DFT results

1. InScZnO4 (R3m): PBEsol hole mass (harmonic mean over directions) 1.922 m_e, shear modulus (Hill average) 53.22 GPa, Young's modulus (Hill average) 143.3 GPa, elastic constant C11 248.6 GPa, elastic constant C12 155.6 GPa
2. RbV2S2O (P4/mmm): r2SCAN density 3.930 g/cm³, mean distance to the nearest neighbour 2.408 Å, lattice constant a 3.949 Å, lattice constant c 7.246 Å, mean distance from the Rb site to its 22 nearest neighbours 3.803 Å
3. SrTi2ZrO6 (P4/mmm): WC calculated band gap 0.00 eV
4. TiIrCo4 (F-43m): PET-OMat-S (machine-learned potential) longitudinal speed of sound in a polycrystal 5.433 km/s, transverse speed of sound in a polycrystal 2.833 km/s, elastic Debye temperature 409.6 K
5. MnFe4Pd2Ni (P4/mmm), +2.4% uniaxial strain along [100], other dimensions held: TPSS density of states within about 0.2 eV of the Fermi level 0.733 states/eV per atom, spin polarisation near the Fermi level -52.87 %, largest spin moment on one atom 3.314 μB
6. MnGeF4 (C2/c): HSE06 calculated band gap 4.35 eV
7. D019 V3Sn (P63/mmc), -1.5% biaxial strain in the (0001) plane: WC density of states within about 0.2 eV of the Fermi level 1.417 states/eV per atom
8. Sn4S5Se2Te (P3m1), -2.25% uniaxial strain along [11-20]: r²SCAN+D3(BJ) mean transverse strain 0.631 %
9. InGa4P4Sb (Imm2), -1% biaxial strain in the (001) plane: GFN1-xTB (tight binding) energy relative to the unstrained cell 1.469 meV/atom, mean in-plane stress, positive in tension -0.995 GPa
10. CsMgIrCl6 (P312): PBEsol lowest optical phonon at the zone centre (negative if imaginary) 42.09 cm⁻¹, mean electronic relative permittivity 3.050, onset of strong absorption (10 per μm) 4.070 eV, reflectance at 589 nm 12.04 %, refractive index at 589 nm 2.062, extinction coefficient at 589 nm 0.008
11. CO2 (P42/mnm), started as P41212: LDA bulk modulus 15 GPa; vs expt.: CO2 (I, Pa-3): bulk modulus = 6.1 GPa
12. CdZn (Pm-3m): TM calculated band gap 0.00 eV
13. MgSc3O (Pm-3m): SevenNet-0 (machine-learned potential) (remark: without LO-TO splitting) top optical phonon 399 cm-1
14. PbZrSi2O7 (C2): optB86b-vdW (remark: doubtful: it includes the strain energy of another functional's geometry) energy of formation -2.87 eV/atom
15. SmFe2C2 (I4/mmm): PBEsol density 8.245 g/cm³, mean distance to the nearest neighbour 2.105 Å, lattice constant a 3.416 Å, lattice constant c 9.875 Å, mean distance from the Sm site to its 22 nearest neighbours 3.073 Å
16. Ga2Al4As5P (P3m1): HSE12 calculated smallest direct gap 2.168 eV, median energy of the optical transitions 5.455 eV